r2SCAN+rVV10 predicts that the Fe monomer on monolayer MoTe₂ (remark: this method missed its lab check on metal adatoms) has an adatom adsorption energy, E_ads = E(slab+atom) − E(slab) − E(atom) of -1.649 eV.
HSE06+D3(BJ)//r2SCAN+rVV10 predicts that an individual silver adatom on the surface of monolayer 1T-SnS₂ (remark: the same calculation in r2SCAN+rVV10 missed its lab check on metal adatoms; the program warned about an electronic state; may depend on the cell and k-mesh) has an adatom adsorption energy, E_ads = E(slab+atom) − E(slab) − E(atom) of -1.565 eV.